Calculated properties

HSE06@PBE run on CdHgS2 [P3m1], (11-20) surface, 6.2 Å film finished: electron affinity = 4.01 eV
HSE06@PBE run on (100) zirconium(IV) oxide surface [P42/nmc, tetragonal], 9.0 Å thick layer finished: electron affinity = 1.38 eV [experimental value: ZrO2 (phase not stated): electron affinity = 2.07 eV]
PW91 run on (100) hafnium(IV) oxide surface [P42/nmc, tetragonal], 9.0 Å thick layer finished: electron affinity = 1.99 eV [experimental value: HfO2 (phase not stated): electron affinity = 2.5 eV]
PW91 run on (110) B3 aluminum monophosphide surface, 7.8 Å thick layer finished: electron affinity = 4.22 eV
HSE06@PBE run on (11-20) InGaAlAs3 surface [P3m1, trigonal], 4.1 Å thick layer finished: electron affinity = 3.37 eV
DFT (LDA) run on GeBi2Te4 [R-3m], sheet, 2 layers finished: electron affinity = 4.50 eV
DFT (r2SCAN) run on BiCuSeO [P4/nmm], (100) surface, 7.8 Å film finished: electron affinity = 3.61 eV
r²SCAN+rVV10 run on B2CS, sheet finished: electron affinity = 3.20 eV
PBEsol+D3(BJ) run on rhombohedral BiI3 [R-3], sheet, 2 layers finished: electron affinity = 3.77 eV
HSE06@PBE run on (11-20) MgZnTe2 surface [R3m, rhombohedral], 6.6 Å thick layer finished: electron affinity = 3.27 eV
revPBE+U run on (110) γ-copper monobromide surface [F-43m, cubic], 3.9 Å thick layer finished: electron affinity = 2.88 eV
HSE06@PBE run on (11-20) Zn4SSe2Te surface [P3m1, trigonal], 6.0 Å thick layer finished: electron affinity = 3.17 eV
HSE06@PBE run on (100) Ga6P3Sb2As surface [C2, monoclinic], 18.4 Å thick layer finished: electron affinity = 3.87 eV
DFT-PBEsol run on InGaSeS, sheet (remark: doubtful) finished: electron affinity = 4.46 eV
DFT (r2SCAN) run on CdZn2Te3 [I-4m2], (100) surface, 6.6 Å film finished: electron affinity = 3.53 eV
DFT-PBE run on Ge4H, 2D sheet finished: electron affinity = 4.03 eV